First-principles data

Crystal & Symmetry & System & Theory & Remark & Result \\
\hline
chlorine interstitial (Cl_i) in a-In-Ga-Zn-O with In:Ga:Zn = 5:1:6 & - & at a site where it rests at charge -1 as a chloride ion, with Cl bonded to Zn at 2.31 Å, Zn at 2.37 Å, In at 2.98 Å, Fermi level at the conduction band minimum, against ½Cl2 & HSE & a learned potential made the glass; not checked against measurements; one site in one model & formation energy in charge state -1 -0.66 eV \\
alpha-Al$_{2}$O$_{3}$ & - & vacancy on the O sublattice (VO), M$_{tot}$ = 1 μ_B at q = +1, M$_{tot}$ = 0 μ_B at q = 0 & HSE & - & ΔQ (+1/0) 1.91 amu^½ Å; ΔR$_{max}$ between charge states +1 and 0 0.22 Å \\
wurtzite ZnO with uncompensated vacancies on 4.17% of the O sites & - & stress-free, Zn48O46 cell, single domain & r²SCAN+rVV10 & not checked against measurements; may be wrong, to judge by measurements & d33 piezoelectric coefficient 11.9 pm/V; d31 piezoelectric coefficient -5.6 pm/V; d15 piezoelectric coefficient -11.9 pm/V; d$_{33}$,f of a substrate-clamped film along the c axis 6.20 pm/V \\
isolated neutral Sb–Xe atom pair & - & lowest-energy electronic state found & scalar-relativistic r²SCAN & - & energy of the next electron configuration found above the lowest at 0.35 Å separation 0.10 eV; energy of the next electron configuration found above the lowest at 0.6 Å separation 0.56 eV; energy of the next electron configuration found above the lowest at 0.8 Å separation 0.01 eV; energy of the next electron configuration found above the lowest at 0.9 Å separation 0.41 eV; energy of the next electron configuration found above the lowest at 1 Å separation 0.79 eV; energy of the next electron configuration found above the lowest at 2.6 Å separation 0.48 eV \\
gaseous MoCl & - & name: molybdenum monochloride & B2GP-PLYP-D3(BJ)//ωB97X-D3(BJ) & not checked against measurements; a ground state's spin is unsure & adiabatic electron affinity 1.08 eV; VDE (anion) 1.27 eV \\
Os & P6$_{3}$/mmc, hexagonal & suspended (11$\bar{2}$0)-oriented film, 0.41 nm in thickness,, 3 monolayers & r²SCAN & this method missed its lab check on elements' work functions; magnetic here, unlike the bulk, perhaps spuriously & electron work function 4.95 eV \\
Mo (110), bare & - & reaction SiMe3(OMe) → SiMe3* + OMe* (SiMe3(OMe) = methoxytrimethylsilane), 1.12 nm² periodic slab, gas held at 10 Pa & transition-state theory on r²SCAN+rVV10 & this method missed its lab check on sticking probabilities; the product can fall back, so it assumes a further step that takes 1 s & log10 of the net rate per site in s⁻¹ at 150 °C, ignoring competing reactions 4.3; log10 of the net rate per site in s⁻¹ at 250 °C, ignoring competing reactions 3.3; log10 of the net rate per site in s⁻¹ at 350 °C, ignoring competing reactions 2.2; log10 of the net rate per site in s⁻¹ at 450 °C, ignoring competing reactions 0.3 \\
the reactant complex of the gas-phase oxidative addition RhCl(CO) + HI → RhHClI(CO) & - & triplet & ωB97X-D3(BJ) & - & I-H bond length (bond that breaks during the reaction) 1.61 Å; bond order (Mayer) of the I–H bond broken on going from reactants to products 0.94; Rh–I separation for the bond created by the reaction 2.79 Å; Mayer bond index of the Rh-I bond that the reaction creates 0.44; Rh–H separation for the bond created by the reaction 3.11 Å; Mayer bond index of the Rh-H bond that the reaction creates 0.00 \\